Sr<sub>2</sub>ScO<sub>3</sub>H (space group I4mm)
functional: DFT (LDA)
volume per atom: 14 A^3/atom

BaAuSi (space group P6<sub>3</sub>/mmc)
functional: DFT (r2SCAN)
300 K lattice-scattering resistivity in the basal plane: 24.32 μΩ·cm
phonon contribution to the c-axis resistivity at 300 K: 226.0 μΩ·cm
electron-phonon coupling strength λ: 0.532
mean free path of electrons at 300 K: 4.424 nm